First-principles data

TiCr$_3$N$_2$ (Imm2)
functional: DFT (r2SCAN)
density: 6.462 g/cm³
mean distance to the nearest neighbour: 1.976 Å
lattice constant a: 3.961 Å
lattice constant b: 3.999 Å
lattice constant c: 7.522 Å
mean distance from the Cr site to its 3 nearest neighbours: 1.994 Å

GeSc2Se2Te2 (I-4m2), +1% biaxial strain in the (001) plane
functional: DFT (PBEsol)
remark: doubtful: the gap is so narrow that the bands may be inverted
hole mass (harmonic mean over directions): 0.266 m_e

PdAg$_2$ (Immm), P = 6 GPa
functional: DFT (PBE)
longest distance from Ag to its first shell of neighbours: 2.857 Å
change in volume: -4.548 %

MnFe$_2$Co (C2/m), uniaxial strain ε = -3.6% along [100]
functional: SevenNet-0 (machine-learned potential)
remark: doubtful: it relaxed to a cell whose proportions differ from the given one's by over 8%
volume: 10.7 Å³/atom